Computed values

Crystal	System	Method	Remark	Result
fluorinated α-Al2O3(0001) (15.3 bridging F nm⁻²) after exchange of 2.9 O nm⁻² for 2 F apiece	reaction O(surface) + 2 HF(g) → 2 F(surface) + H2O(g), 1.37 nm² cell	rev-vdW-DF2//r2SCAN+rVV10	not checked against measurements; a rebuilt layer, which a real surface needn't reach	integral reaction energy at this coverage, averaged from zero coverage -0.49 eV; mean ΔE_rxn from 2.2 nm⁻² up to this coverage -0.30 eV
AlN (0001) face bearing NH3 on one in four first-layer Al atoms and NH2 on all the others, once Br has displaced 1.0 NH2/nm²	reaction NH2(surface) + HBr(g) → Br(surface) + NH3(g), 1.00 nm² cell	(RPA+rSE)@PBEsol//r2SCAN+rVV10	not checked against measurements; the polar slab has an unscreened field	integral reaction energy at this coverage, averaged from zero coverage -0.94 eV
S-covered Ir(111) at a coverage of 11.8 S atoms/nm², starting from the clean surface	reaction S(g) → S(surface), 0.76 nm² cell	r2SCAN+rVV10	this method missed its lab check; a rebuilt layer, which a real surface needn't reach	integral reaction energy at this coverage, averaged from zero coverage -4.34 eV
(2×1) Si(100) with H on every dimer atom, one each, after 0.8 nm⁻² of the H is displaced by Cl	reaction H(surface) + 1/2 Cl2(g) → Cl(surface) + 1/2 H2(g), 1.18 nm² cell	r2SCAN+rVV10	this method missed its lab check on metals	integral reaction energy at this coverage, averaged from zero coverage -1.81 eV
(0001) face of low quartz (SiO2), initially adsorbate-free and closed by Si–O–Si linkages, with HF adsorbed to an areal density of 3.5 nm⁻²	reaction HF(g) → HF(surface, split or whole), 1.44 nm² cell	r2SCAN+rVV10	not checked against measurements; a rebuilt layer, which a real surface needn't reach	integral reaction energy at this coverage, averaged from zero coverage -1.31 eV; mean ΔE_rxn from 2.8 nm⁻² up to this coverage -1.36 eV
single-layer MoS2 after substitution of 1.4 S/nm² by Cl	reaction S(surface) + HCl(g) + 1/2 H2(g) → Cl(surface) + H2S(g), 1.40 nm² cell	r2SCAN+rVV10	not checked against measurements	integral reaction energy at this coverage, averaged from zero coverage 1.68 eV
F-substituted hydroxylated β-Ga2O3(010) (0.7 OH/nm² replaced, out of 5.8 terminal and 5.8 bridging OH/nm²)	reaction OH(surface) + 1/2 F2(g) → F(surface) + 1/2 O2(g) + 1/2 H2(g), 1.37 nm² cell	HSE06//r2SCAN+rVV10	not checked against measurements	integral reaction energy at this coverage, averaged from zero coverage -0.75 eV
O-covered Al(111) at a coverage of 4.8 O atoms/nm², starting from the clean surface	reaction O(g) → O(surface), 0.83 nm² cell	RPBE//r2SCAN+rVV10	r2SCAN+rVV10 missed its lab check	integral reaction energy at this coverage, averaged from zero coverage -6.96 eV